DFT results

reaction Mo((CH3)3CN)2Cl2* + SiH3* → Mo((CH3)3CN)2Cl* + SiH3Cl* on Mo(110)
functional: RPBE//rev-vdW-DF2
remark: only an estimate, as no saddle converged
activation barrier with respect to the separately adsorbed reactants: 1.28 eV

reaction Ru(C2H5)Cp(CO)2* + H* → Ru(C2H5)(CO)2* + CpH* on Ru(10-15)
functional: optB88-vdW//rev-vdW-DF2
remark: the same calculation in rev-vdW-DF2 missed its lab check; only an estimate, as no saddle converged
activation barrier with respect to the separately adsorbed reactants: 1.65 eV